DFT results

DFT-PBEsol run on BaMg3Te4 (space group Pm-3m) finished: K_0 = 41 GPa
MACE-MPA-0 (machine-learned potential) run on Ge5Se6 (space group C2/m) finished: K_0 = 28 GPa
rVV10 run on TiSn₂S₅Se (space group No. 156) finished: K_0 = 38 GPa
PET-OMAD-S (machine-learned potential) run on Y2Cu2GeSn (space group P3m1) finished: K_0 = 88 GPa
DFT-PBEsol run on Sc₂SeTe (space group No. 166) finished: K_0 = 79 GPa
PET-OMAD-S (machine-learned potential) run on SrCa₂Ag₂Zn (space group No. 12) finished: K_0 = 36 GPa
DFT-PBEsol run on Sc3Ir3Co3Al2In (space group Imm2) finished: K_0 = 180 GPa
PET-OMat-S+D3(BJ) (machine-learned potential) run on Cu₂CdTiS₂Se₂ (space group No. 42) finished: K_0 = 74 GPa